compound, symmetry, theory, result
YVGe (yttrium vanadium germanide), #129, GGA-PBEsol, C13 66.80 GPa; C33 165.6 GPa; C44 70.25 GPa; highest spin magnetic moment among all atomic sites 0.207 μB; Poisson's ratio (Voigt–Reuss–Hill average) 0.291
H2SSeY2, #164, GGA-PBEsol, C13 43.81 GPa; C33 179.1 GPa; C44 74.33 GPa; Poisson's ratio (Voigt–Reuss–Hill average) 0.191; isotropic aggregate V_P 6.026 km s⁻¹; polycrystalline transverse sound velocity 3.723 km s⁻¹
D022 MoNi3, -, GGA-PBEsol, C13 204.5 GPa; C33 364.1 GPa; C44 152.7 GPa; Poisson's ratio (Voigt–Reuss–Hill average) 0.318; isotropic aggregate V_P 6.396 km s⁻¹; polycrystalline transverse sound velocity 3.304 km s⁻¹
IrPdCo2Si2, P4mm, GGA-PBEsol, C13 199.8 GPa; C33 377.1 GPa; C44 75.21 GPa; highest spin magnetic moment among all atomic sites 0.346 μB; Poisson's ratio (Voigt–Reuss–Hill average) 0.351; isotropic aggregate V_P 5.713 km s⁻¹
AuGaS2 (gold gallium sulfide), #166, GGA-PBEsol, C13 54.93 GPa; C33 327.8 GPa; C44 8.87 GPa; Poisson's ratio (Voigt–Reuss–Hill average) 0.368
intermetallic Ni2AuIn, #119, GGA-PBEsol, C13 143.8 GPa; C33 223.2 GPa; C44 52.65 GPa; Poisson's ratio (Voigt–Reuss–Hill average) 0.387
intermetallic Fe4Pt4Ni, #139, GGA-PBEsol, C13 196.8 GPa; C33 261.6 GPa; C44 90.76 GPa; highest spin magnetic moment among all atomic sites 2.864 μB; Poisson's ratio (Voigt–Reuss–Hill average) 0.373; isotropic aggregate V_P 4.526 km s⁻¹
intermetallic WIr2Ga, #123, GGA-PBEsol, C13 212.3 GPa; C33 363.9 GPa; C44 126.7 GPa; Poisson's ratio (Voigt–Reuss–Hill average) 0.301; isotropic aggregate V_P 4.990 km s⁻¹; polycrystalline transverse sound velocity 2.662 km s⁻¹
FrInO2 (francium indium oxide), #122, GGA-PBEsol, C13 41.63 GPa; C33 44.56 GPa; C44 23.28 GPa; Poisson's ratio (Voigt–Reuss–Hill average) 0.346; isotropic aggregate V_P 3.148 km s⁻¹; polycrystalline transverse sound velocity 1.526 km s⁻¹
intermetallic Ir3Zn, #139, GGA-PBEsol, C13 236.3 GPa; C33 454.8 GPa; C44 176.7 GPa; Poisson's ratio (Voigt–Reuss–Hill average) 0.303; isotropic aggregate V_P 5.064 km s⁻¹; polycrystalline transverse sound velocity 2.690 km s⁻¹
intermetallic Pd4NiPt4, #139, GGA-PBEsol, C13 205.1 GPa; C33 295.1 GPa; C44 93.17 GPa; highest phonon frequency at q = 0 for the cell used in the calculation 202.0 1/cm; highest spin magnetic moment among all atomic sites 0.829 μB; energy relative to the composition-weighted average of Pd4Ni5 and Pd4Pt5 in their I4/mmm forms -8.204 meV atom⁻¹
intermetallic Fe13Co2Ir, #123, GGA-PBEsol, C13 168.0 GPa; C33 304.7 GPa; C44 139.4 GPa; highest phonon frequency at q = 0 for the cell used in the calculation 331.1 1/cm; highest spin magnetic moment among all atomic sites 2.518 μB; energy relative to the composition-weighted average of Fe13Ir3 and Fe13Co3 in their P4/mmm forms -1.384 meV atom⁻¹